Simulation summary

Calculations on the (111) facet of cubic Be4NbTi [F-43m, cubic] with BEEF-vdW, on RPBE's structures yield a BEEF-vdW hydrogen adsorption energy E_ads of -0.92 eV, an OH adsorption energy (BEEF-vdW) of -1.83 eV and a difference in adsorption energies (H minus OH) at the BEEF-vdW level of 0.91 eV. With BEEF-vdW, on RPBE's structures, we obtain for the (01-18) facet of rhombohedral InAg4Mg3 [R-3m, rhombohedral] (slab: large) a BEEF-vdW hydrogen adsorption energy E_ads of 0.16 eV, a CO adsorption energy (BEEF-vdW) of -0.36 eV and a difference in adsorption energies (H minus CO) at the BEEF-vdW level of 0.52 eV. Calculations on the (01-12) facet of rhombohedral Ti5Ga2N3 [R-3m, rhombohedral] with BEEF-vdW, on RPBE's structures yield a BEEF-vdW hydrogen adsorption energy E_ads of -0.43 eV. With BEEF-vdW, on RPBE's structures, we obtain for the (100) facet of kingstonite (Rh3S4) [C2/m, monoclinic] a BEEF-vdW hydrogen adsorption energy E_ads of -0.48 eV, a CO adsorption energy (BEEF-vdW) of -1.11 eV and a difference in adsorption energies (H minus CO) at the BEEF-vdW level of 0.64 eV. Calculations on the (110) surface of Cu3SbSe4 [P-43m] with BEEF-vdW, on RPBE's structures yield a BEEF-vdW hydrogen adsorption energy E_ads of -0.11 eV, a CO adsorption energy (BEEF-vdW) of -0.53 eV and a difference in adsorption energies (H minus CO) at the BEEF-vdW level of 0.42 eV. Calculations on the (010) facet of orthorhombic In2CuSc [Cmcm, orthorhombic] (slab: large) with BEEF-vdW, on RPBE's structures yield a BEEF-vdW hydrogen adsorption energy E_ads of -0.02 eV, a BEEF-vdW sulfur adsorption energy E_ads of -2.06 eV and a BEEF-vdW adsorption energy of H relative to that of S of 2.04 eV. With BEEF-vdW, on RPBE's structures, we obtain for the (001) facet of tetragonal Ta2La3P2N4 [I4/mmm, tetragonal] a BEEF-vdW hydrogen adsorption energy E_ads of 0.81 eV. Calculations on the (001) facet of triclinic copper tungstate [P-1, triclinic] with BEEF-vdW, on RPBE's structures (remark: relaxed again to a c axis 14% longer than its try's) yield a BEEF-vdW hydrogen adsorption energy E_ads of -1.31 eV, a BEEF-vdW chlorine adsorption energy E_ads of 0.86 eV and a BEEF-vdW adsorption energy of H relative to that of Cl of -2.17 eV. With BEEF-vdW, on RPBE's structures, we obtain for the (100) facet of cubic AlZr3 [Pm-3m, cubic] a BEEF-vdW hydrogen adsorption energy E_ads of -0.93 eV. Calculations on the (10-17) surface of PdCu6 [R-3m] with BEEF-vdW, on RPBE's structures yield a BEEF-vdW hydrogen adsorption energy E_ads of -0.09 eV, a CO adsorption energy (BEEF-vdW) of -0.97 eV and a difference in adsorption energies (H minus CO) at the BEEF-vdW level of 0.88 eV. Calculations on the (110) facet of tetragonal PbCo2Zr2 [P4/mbm, tetragonal] (slab: large) with BEEF-vdW, on RPBE's structures yield a BEEF-vdW hydrogen adsorption energy E_ads of -0.58 eV. With BEEF-vdW, on RPBE's structures, we obtain for the (010) surface of ScCu2In5 [Cmcm] (slab: large) a BEEF-vdW hydrogen adsorption energy E_ads of 0.11 eV, a BEEF-vdW sulfur adsorption energy E_ads of -1.64 eV and a BEEF-vdW adsorption energy of H relative to that of S of 1.76 eV. Calculations on the (101) facet of orthorhombic InAu2Ge [Pmmn, orthorhombic] (slab: large) with BEEF-vdW, on RPBE's structures yield a BEEF-vdW hydrogen adsorption energy E_ads of 0.02 eV. Calculations on the (10-10) facet of trigonal CrTiAs2 [P-3m1, trigonal] with BEEF-vdW, on RPBE's structures yield a BEEF-vdW hydrogen adsorption energy E_ads of -0.34 eV, a BEEF-vdW oxygen adsorption energy E_ads of -1.25 eV and a BEEF-vdW adsorption energy of H relative to that of O of 0.91 eV. With BEEF-vdW, on RPBE's structures, we obtain for the (11-20) facet of trigonal GaMn3V2 [P-3m1, trigonal] (slab: large) a BEEF-vdW hydrogen adsorption energy E_ads of -0.71 eV. With BEEF-vdW, on RPBE's structures, we obtain for the (11-20) facet of hexagonal Al2FeZr6 [P-62m, hexagonal] a BEEF-vdW hydrogen adsorption energy E_ads of -1.09 eV. With BEEF-vdW, on RPBE's structures, we obtain for the (100) facet of orthorhombic RhNb [Pmma, orthorhombic] (slab: large) a BEEF-vdW hydrogen adsorption energy E_ads of -0.68 eV. With BEEF-vdW, on RPBE's structures, we obtain for the (101) surface of Ta2OsB2 [P4/mnc] a BEEF-vdW hydrogen adsorption energy E_ads of -0.65 eV. Calculations on the (001) facet of tetragonal NiMg2Sc [I4/mmm, tetragonal] with BEEF-vdW, on RPBE's structures yield a BEEF-vdW hydrogen adsorption energy E_ads of -0.42 eV, a BEEF-vdW sulfur adsorption energy E_ads of -3.20 eV and a BEEF-vdW adsorption energy of H relative to that of S of 2.78 eV. With BEEF-vdW, on RPBE's structures, we obtain for the (010) facet of orthorhombic Ga2Ta [Cmcm, orthorhombic] (slab: large) a BEEF-vdW hydrogen adsorption energy E_ads of -0.08 eV. With BEEF-vdW, on RPBE's structures, we obtain for the (110) facet of Heusler SnTiCo2 a BEEF-vdW hydrogen adsorption energy E_ads of -0.68 eV, a CH3 adsorption energy (BEEF-vdW) of 0.28 eV and a difference in adsorption energies (H minus CH3) at the BEEF-vdW level of -0.96 eV. With BEEF-vdW, on RPBE's structures, we obtain for the (101) facet of orthorhombic PbMgCa [Pnma, orthorhombic] a BEEF-vdW hydrogen adsorption energy E_ads of -0.72 eV, a CO adsorption energy (BEEF-vdW) of -0.73 eV and a difference in adsorption energies (H minus CO) at the BEEF-vdW level of 0.02 eV. With BEEF-vdW, on RPBE's structures, we obtain for the (331) facet of cubic Pd3S4 [Fd-3m, cubic] a BEEF-vdW hydrogen adsorption energy E_ads of -0.05 eV, a CO adsorption energy (BEEF-vdW) of -0.91 eV and a difference in adsorption energies (H minus CO) at the BEEF-vdW level of 0.86 eV. With BEEF-vdW, on RPBE's structures, we obtain for the (100) facet of orthorhombic Zr5Si2Bi2 [Cmce, orthorhombic] a BEEF-vdW hydrogen adsorption energy E_ads of -0.58 eV. Calculations on the (110) facet of cubic SnZnMg [F-43m, cubic] with BEEF-vdW, on RPBE's structures (remark: relaxed again to a volume 8% larger than its try's) yield a BEEF-vdW hydrogen adsorption energy E_ads of 0.02 eV, a CO adsorption energy (BEEF-vdW) of -0.34 eV and a difference in adsorption energies (H minus CO) at the BEEF-vdW level of 0.35 eV. Calculations on the (11-2) facet of monoclinic AlCo3Si5 [C2/c, monoclinic] with BEEF-vdW, on RPBE's structures yield a BEEF-vdW hydrogen adsorption energy E_ads of -0.47 eV, a BEEF-vdW sulfur adsorption energy E_ads of -1.45 eV and a BEEF-vdW adsorption energy of H relative to that of S of 0.99 eV. With BEEF-vdW, on RPBE's structures, we obtain for the (01-12) facet of rhombohedral Ti5Sc3N8 [R-3m, rhombohedral] a BEEF-vdW hydrogen adsorption energy E_ads of 0.32 eV. Calculations on the (111) facet of cubic Zn7Mo [Fm-3m, cubic] with BEEF-vdW, on RPBE's structures yield a BEEF-vdW hydrogen adsorption energy E_ads of -0.45 eV. With BEEF-vdW, on RPBE's structures, we obtain for the (100) facet of rock-salt hafnium nitride [Fm-3m, cubic] a BEEF-vdW hydrogen adsorption energy E_ads of -0.44 eV. Calculations on the (010) facet of orthorhombic AlHf3O [Cmcm, orthorhombic] with BEEF-vdW, on RPBE's structures yield a BEEF-vdW hydrogen adsorption energy E_ads of -0.79 eV. Calculations on the (010) facet of orthorhombic Ti5Si4 [Pnma, orthorhombic] with BEEF-vdW, on RPBE's structures yield a BEEF-vdW hydrogen adsorption energy E_ads of -0.74 eV, an OH adsorption energy (BEEF-vdW) of -1.73 eV and a difference in adsorption energies (H minus OH) at the BEEF-vdW level of 0.99 eV. Calculations on the (110) surface of NbGaGe [Fdd2] (slab: large) with BEEF-vdW, on RPBE's structures yield a BEEF-vdW hydrogen adsorption energy E_ads of -0.35 eV.